First-principles data

* PbTi2O6 (Pbcn): HSE06, of the electrons alone, at long wavelengths birefringence Δn 0.125, n 2.398
* Rb2VO3 (Cmcm): HSE06, on the structure from r²SCAN+U, of the electrons alone, at long wavelengths birefringence Δn 0.179, n 1.794
* Tl3NbO4 (P6_3): r²SCANh, of the electrons alone, at long wavelengths birefringence Δn 0.047, n 1.953
* BiAl(BO3)2 (C2): PBE0, of the electrons alone, at long wavelengths birefringence Δn 0.128, n 1.653
* Na3InO3 (P-1): r²SCAN, of the electrons alone, at long wavelengths birefringence Δn 0.113, n 1.753
* Ga3BN4 (Pmn2_1): r²SCAN, of the electrons alone, at long wavelengths birefringence Δn 0.030, n 2.312
* Hf3SnO8 (P1): r²SCAN, of the electrons alone, at long wavelengths birefringence Δn 0.083, n 2.112
* Ti3GeO8 (Cmmm): r²SCANh, of the electrons alone, at long wavelengths birefringence Δn 0.205, n 2.393
* Bi2Te2O5(TeO3)2 (P2_1/c): r²SCANh, of the electrons alone, at long wavelengths birefringence Δn 0.062, n 2.173; vs lab value: Bi2Te2O5(TeO3)2 (chekhovichite, P21): refractive index = 2.5 (at 589 nm, middle principal value)
* MgHfN2 (I4_1/amd): r²SCAN, of the electrons alone, at long wavelengths birefringence Δn 0.100, n 2.728
* In2BAs3O12 (P63/m): r²SCANh, of the electrons alone, at long wavelengths birefringence Δn 0.013, n 1.707
* CsCl-type TlI (Pm-3m): PBE0, of the electrons alone, at long wavelengths birefringence Δn 0.000, n 2.428; vs lab value: refractive index = 2.78 (cubic, at 589 nm)
* K2Mg2Si2O7 (P-31m): r²SCAN, of the electrons alone, at long wavelengths birefringence Δn 0.018, n 1.672
* SrZrSi2O7 (P2_1/c): r²SCAN, of the electrons alone, at long wavelengths birefringence Δn 0.009, n 1.757
* CsAlO2 (Fd-3m): r²SCAN0, of the electrons alone, at long wavelengths birefringence Δn 0.000, n 1.709
* Zn3Mo2O8(TeO3) (C2/m): r²SCAN+U, of the electrons alone, at long wavelengths birefringence Δn 0.089, n 2.082
* Sr4GaON3 (Pbca): r²SCAN, of the electrons alone, at long wavelengths birefringence Δn 0.030, n 2.283
* Y2CrO6 (I-42m): r²SCAN, of the electrons alone, at long wavelengths birefringence Δn 0.025, n 2.013
* orthorhombic CrVO4: HSE06, on the structure from r²SCAN, of the electrons alone, at long wavelengths birefringence Δn 0.077, n 2.153
* LiNbO3-type ZnTiO3 (R3c): r²SCANh, of the electrons alone, at long wavelengths birefringence Δn 0.133, n 2.264
* BeTe (F-43m): r²SCAN, of the electrons alone, at long wavelengths birefringence Δn 0.000, n 2.623; vs lab value: refractive index = 2.65 (at 589 nm)
* KNb3O8 (Pmmn): HSE06, of the electrons alone, at long wavelengths birefringence Δn 0.224, n 1.873
* Sr2CoO3 (Immm): HSE06, on the structure from r²SCAN+U+rVV10, of the electrons alone, at long wavelengths birefringence Δn 0.024, n 2.018
* CuAlSnSe4 (I-4): r²SCANh, of the electrons alone, at long wavelengths birefringence Δn 0.063, n 2.700